When orthorhombic Sr2MgP2 (Cmc2_1) is calculated with DFT (r2SCAN), the electron effective mass m* is 0.39 m_0.
We ran r2SCAN+rVV10 on a freestanding sheet of orthorhombic CaSn2S5 (Pmmn) (2 layers) and found that its electron effective mass m* is 0.30 m_0.